Simulation summary

Q: What does HLE16 give for trigonal InAl₃As₄ (11-20) (space group No. 156) (d_slab = 10.2 Å)?
A: The E_vac − E_VBM is 6.4 eV.

Task: estimate the r2SCAN meta-GGA result for monoclinic Fe₂PdNi₆ (001) (space group No. 12) (d_slab = 7.1 Å).
Answer: DOS near E_F (about ±0.2 eV) 1.021 states/eV per atom, spin polarization around the Fermi energy -73.63 % and maximum atom-resolved spin moment 3.122 Bohr magnetons

Q: What does r2SCAN meta-GGA give for tetragonal Ti₅TaIn₄ (110) (space group No. 123) (d_slab = 8.3 Å)?
A: The γ_surf is 1.5 J/m2.

Q: What does r2SCAN meta-GGA give for the (100) surface of Ta4AlGe (space group I422) (9.4 Å film)?
A: The DOS near E_F (about ±0.2 eV) is 0.718 states/eV per atom.

Q: What does r2SCAN meta-GGA give for the (11-20) surface of BaIrAlO6 (space group P312) (10.1 Å film)?
A: The γ_surf is 0.7 J/m2.

Q: What does HSE06 hybrid DFT give for a nanosheet of monoclinic PdN₂O₆ (space group No. 14) (2 ML)?
A: The computed min. direct gap is 3.585 eV and the hole effective mass (harmonic mean over directions) is 2.994 m0.

Q: What does r²SCAN+D3(BJ)-ATM give for As(Te) (next to 1 Cd, 2 Mg and 1 Zn) in monoclinic MgCdZn₂Te₄ (space group No. 6) (12.5% As substitution) (remark: doubtful)?
A: The net spin magnetisation per cell is 0.177 Bohr magnetons and the maximum atom-resolved spin moment is 0.038 Bohr magnetons.

Q: What does DFT (PBEsol) give for monoclinic In₆BiSb₂Se₃ (space group No. 12)?
A: The computed energy gap is 0.0 eV.

Task: estimate the HSE06 hybrid DFT result for Sr substituting for La in La2IrIn8 (space group Cmmm) (1 in 6).
Answer: DOS near E_F (about ±0.4 eV) 0.336 states/eV per atom

Task: estimate the HSEsol result for Cd substituting for Ti (7-fold site) in Ti5Se4 (space group I4/m) (1 in 15).
Answer: DOS near E_F (about ±0.4 eV) 0.515 states/eV per atom

Q: What does HSE06 hybrid DFT give for the (010) surface of LaY2Ni4Zn2 (space group C2/m) (8.2 Å film)?
A: The DOS near E_F (about ±0.2 eV) is 0.614 states/eV per atom.

Q: What does r2SCAN meta-GGA give for tetragonal Pb₄SnSe₂Te₃ (space group No. 107)?
A: The volume is 33 Å^3/atom.